crystal & case & functional & remark & result \\
\hline
clean Ge(001)-(2×1) & reaction GeH4(g) → GeH3* + H* (dissociative adsorption) at the two atoms of one dimer (bare Ge and bare Ge), 2.56 nm² cell & rev-vdW-DF2//r²SCAN+rVV10 & not checked against measurements & adsorption energy before reaction (negative if bound) -0.31 eV; reaction energy (from the separated reactants to the product) -1.27 eV \\
α-cristobalite SiO2(101) terminated by 4.9 non-geminal single silanol groups per nm² & reaction O-H* + InMe3 → O-InMe2* + CH4 (first ligand exchange), 1.63 nm² cell & ωB97M-V//r²SCAN+rVV10 & not checked against measurements & adsorption energy before reaction (negative if bound) -0.85 eV; reaction energy (from the separated reactants to the separated products) -1.85 eV; reaction energy (from the separated reactants to the adsorbed products, before desorption) -2.02 eV; desorption energy of the gaseous product 0.17 eV \\
bare β-Ga2O3(010) & ligand transfer O* + BBr3 → O-BBr2* + Br*, which hands Br to a top Ga atom (originally bonded to 3 O), 1.37 nm² cell & rev-vdW-DF2//r²SCAN+rVV10 & not checked against measurements; the surface is metastable, as it has a lower form & adsorption energy before reaction (negative if bound) -2.42 eV; reaction energy (from the separated reactants to the product) -4.16 eV; reaction energy (from the separated reactants to the product, at the best site found) -4.20 eV \\
Si(001)-(2×1):H surface with SB steps of the rebonded type, bare only at the reaction site & reaction AsH2C(CH3)3(g) → AsHC(CH3)3* + H* (dissociative adsorption) at the two atoms of the upper terrace's last dimer (bare Si and bare Si), 4.73 nm² cell & HSE06-D3(BJ)//r²SCAN+rVV10 & not checked against measurements & adsorption energy before reaction (negative if bound) -1.40 eV; reaction energy (from the separated reactants to the product) -2.71 eV \\
hydroxylated monoclinic ZrO2(-111), with 2.3 terminal OH, 2.3 bridging OH and 2.3 H2O per nm² & reaction O-H* + GaMe3 → O-GaMe2* + CH4 (first ligand exchange), 1.33 nm² cell & rev-vdW-DF2//r²SCAN+rVV10 & not checked against measurements; other bonds change too & adsorption energy before reaction (negative if bound) -0.82 eV \\
clean Ge(001)-(2×1) & reaction SiH4(g) → SiH3* + H* (dissociative adsorption; SiH3 goes to the Sn atom and H to the Ge atom) at the two atoms of one dimer (bare Ge and bare Sn), 2.56 nm² cell & HSE06-D3(BJ)//r²SCAN+rVV10 & not checked against measurements & adsorption energy before reaction (negative if bound) -0.41 eV; reaction energy (from the separated reactants to the product, at the best site found) -1.27 eV \\
bare anatase TiO2(101) & ligand transfer O* + NbF5 → O-NbF4* + F*, which hands F to a top Ti atom (originally bonded to 5 O), 1.55 nm² cell & HSE06-D3(BJ)//r²SCAN+rVV10 & not checked against measurements & adsorption energy before reaction (negative if bound) -2.04 eV; reaction energy (from the separated reactants to the product) -1.88 eV; reaction energy (from the separated reactants to the product, at the best site found) -2.02 eV \\
W (110) surface, no adsorbates & etch step SF6(g) → 3 F (each on 1 W) + SF3 (near the surface, with no covalent bond to it), where the SF3 is held as a cation (SF6 breaking its S-F bond), 1.13 nm² cell & r²SCAN+rVV10 & not checked against measurements & adsorption energy before reaction (negative if bound) -0.28 eV; reaction energy (from the separated reactants to the product) -4.28 eV \\
H-covered Si0.5Ge0.5(001) 2×1 surface, epitaxially strained by −2.0% to match Si & reaction Ge2H6(g) + H* → GeH3* + GeH4(g) (exchange with a surface group; the molecule's Ge atom gives one of its own H atoms to the leaving group, and takes the surface's) at a surface Si atom, 2.36 nm² cell & HSE06-D3(BJ)//r²SCAN+rVV10 & not checked against measurements; one random arrangement of the alloy & adsorption energy before reaction (negative if bound) -0.56 eV; reaction energy (from the separated reactants to the separated products) -0.28 eV; reaction energy (from the separated reactants to the adsorbed products, before desorption) -0.51 eV; desorption energy of the gaseous product 0.23 eV \\
amorphous Si3N4 with 4.3 F and 4.3 NH per nm² & etch step (*N)2SiF2 + H2O(g) → (*N)SiF2(OH) + *NH (H2O breaking the Si-N back bond; once the site has reacted with 1 HF), at a site where one Si atom starts bonded to F at 1.58, F at 1.58, N at 1.73, N at 1.74 Å, 1.16 nm² cell & RPBE//r²SCAN+rVV10 & not checked against measurements; one patch of a glass that a learned potential made; one site of one small amorphous model; the surface is metastable, as it has a lower form & adsorption energy before reaction (negative if bound) -0.16 eV; reaction energy (from the separated reactants to the product, at the best site found) -0.99 eV \\
adsorbate-free MgO(100) & etch step SOCl2(g) → Cl (on 1 Mg) + SOCl (on 2 Mg and 1 O) (SOCl2 breaking its S-Cl bond), 1.41 nm² cell & rev-vdW-DF2//r²SCAN+rVV10 & not checked against measurements & adsorption energy before reaction (negative if bound) -0.67 eV; reaction energy (from the separated reactants to the product) -1.16 eV \\
4H-SiC (000-1) surface with the remaining sites H-covered & reaction NH3(g) → NH2* + H* (dissociative adsorption) at two neighbouring top atoms (bare C and bare C), 0.98 nm² cell & rev-vdW-DF2//r²SCAN+rVV10 & not checked against measurements & adsorption energy before reaction (negative if bound) -1.23 eV; reaction energy (from the separated reactants to the product) -3.08 eV \\
bare amorphous Al2O3 & ligand transfer O* + SiF4 → O-SiF3* + F*, which hands F to a top Al atom (originally bonded to 3 O), 1.11 nm² cell & rev-vdW-DF2//r²SCAN+rVV10 & not checked against measurements; one patch of a glass that a learned potential made & adsorption energy before reaction (negative if bound) -1.81 eV; reaction energy (from the separated reactants to the product) -1.90 eV; reaction energy (from the separated reactants to the product, at the best site found) -1.99 eV \\
clean Si(001)-(2×1) & reaction SiH4(g) → SiH3* + H* (dissociative adsorption; SiH3 goes to the Sb atom and H to the Si atom) at the two atoms of one dimer (bare Si and bare Sb), 2.36 nm² cell & HSE06-D3(BJ)//r²SCAN+rVV10 & not checked against measurements; its electronic state is in doubt & adsorption energy before reaction (negative if bound) -0.28 eV; reaction energy (from the separated reactants to the product, at the best site found) -0.86 eV \\
bare monoclinic HfO2(-111) & etch step CH3Cl(g) → CH3 (on 1 O) + Cl (on 1 Hf) (CH3Cl breaking its C-Cl bond), 1.31 nm² cell & r²SCAN+rVV10 & not checked against measurements & adsorption energy before reaction (negative if bound) -0.82 eV; reaction energy (from the separated reactants to the product) -1.92 eV \\
clean (2×1)-reconstructed Si0.75Ge0.25(001) under −1.0% epitaxial strain, matched to Si & reaction BH3(g) → BH2* + H* (dissociative adsorption) at the two atoms of one dimer (bare Si and bare Si), 2.36 nm² cell & r²SCAN+rVV10 & not checked against measurements; one random arrangement of the alloy & adsorption energy before reaction (negative if bound) -2.16 eV; reaction energy (from the separated reactants to the product) -2.09 eV \\